First-principles data

AlGaIn2N4 (space group P3m1), ε_biax = +1% in the (0001) plane by PBEsol => harmonic average of the effective mass of holes over crystal directions 0.274 m_e, strain energy 2.289 meV atom⁻¹, average in-plane stress (σ_xx + σ_yy)/2 (tensile > 0) 2.893 GPa
AlGaInN3 (space group P3m1), ε_biax = +1.5% in the (0001) plane by PBEsol => harmonic average of the effective mass of holes over crystal directions 0.487 m_e, strain energy 5.589 meV atom⁻¹, average in-plane stress (σ_xx + σ_yy)/2 (tensile > 0) 4.801 GPa
Cd2HgMgTe4 (space group Cm), -1.2% [001] uniaxial strain by WC => harmonic average of the effective mass of holes over crystal directions 0.163 m_e, strain energy 0.519 meV atom⁻¹, uniaxial tensile stress (negative in compression) -0.397 GPa
CdMg3S3Se3Zn2 (space group P31m) by PBEsol+U => harmonic average of the effective mass of holes over crystal directions 0.365 m_e
O4TaY (space group I-4m2) by PBEsol => harmonic average of the effective mass of holes over crystal directions 2.857 m_e
rock-salt ClLi by PBE (remark: doubtful) => harmonic average of the effective mass of holes over crystal directions 1.188 m_e
Na2S (space group P63/mmc), at 8 GPa by PBEsol+D3(BJ) => harmonic average of the effective mass of holes over crystal directions 0.532 m_e
AlGaPSb (space group R3m) by PBEsol => harmonic average of the effective mass of holes over crystal directions 0.147 m_e, polycrystalline shear modulus in the Voigt-Reuss-Hill approximation 37.65 GPa, Young's modulus (Voigt–Reuss–Hill average) 94.99 GPa, elastic stiffness coefficient c11 124.1 GPa, elastic stiffness coefficient c12 41.04 GPa
Cd4S3Se3Zn2 (space group P3m1), +3% [11-20]/[0001] shear strain by PBEsol => harmonic average of the effective mass of holes over crystal directions 0.272 m_e, strain energy 1.132 meV atom⁻¹, shear stress component 0.493 GPa
Y2TaNbO8 (space group C2) by PBE => harmonic average of the effective mass of holes over crystal directions 1.819 m_e
Al3InN4 (space group C2/m) by GLLB-SC => harmonic average of the effective mass of holes over crystal directions 0.583 m_e
HfO4Ti (space group P2_1/m) by r2SCAN+rVV10 (remark: doubtful) => harmonic average of the effective mass of holes over crystal directions 1.596 m_e
MgCd2Zn2S5 (space group R3m), at 2 GPa by rVV10+U => harmonic average of the effective mass of holes over crystal directions 0.467 m_e
SrPbTiSnO6 (space group P4mm) by PBEsol (remark: doubtful) => harmonic average of the effective mass of holes over crystal directions 1.361 m_e
monoclinic HfO2 (space group P2_1/c), under 9 GPa by PBE (remark: doubtful) => harmonic average of the effective mass of holes over crystal directions 1.399 m_e
Mo3S4Se4W (space group P3m1), +2% biaxial strain in (0001), no Poisson relaxation by r2SCAN+D3(BJ) (remark: doubtful: the gap is so narrow that the bands may be inverted) => harmonic average of the effective mass of holes over crystal directions 0.844 m_e
SnGeSeTe (space group Pm), +5.4% shear strain between [100] and [010] by rev-vdW-DF2 => harmonic average of the effective mass of holes over crystal directions 0.364 m_e, strain energy 9.273 meV atom⁻¹, shear stress component 1.958 GPa
Ba2O6WZn (space group Fm-3m) by WC (remark: doubtful) => harmonic average of the effective mass of holes over crystal directions 1.542 m_e
O4ScTa (space group P-4m2) by PBE => harmonic average of the effective mass of holes over crystal directions 1.363 m_e
alpha-AlAsO4 by PBEsol (remark: doubtful) => harmonic average of the effective mass of holes over crystal directions 4.006 m_e
GeO8Si3 (space group C2/m), ε_biax = +2% in the (100) plane by PBEsol => harmonic average of the effective mass of holes over crystal directions 1.259 m_e, strain energy 10.50 meV atom⁻¹, average in-plane stress (σ_xx + σ_yy)/2 (tensile > 0) 10.47 GPa
BaHf2O6Sr (space group P4/mmm), +4.5% [110]/[001] shear strain by r2SCAN (remark: doubtful) => harmonic average of the effective mass of holes over crystal directions 1.286 m_e
Hf2InLiO6 (space group Pmm2), under 3 GPa by PBEsol (remark: doubtful) => harmonic average of the effective mass of holes over crystal directions 2.696 m_e
Ge2O6Sn (space group C2), ε_biax = -1.2% in the (001) plane by TPSS (remark: doubtful) => harmonic average of the effective mass of holes over crystal directions 6.160 m_e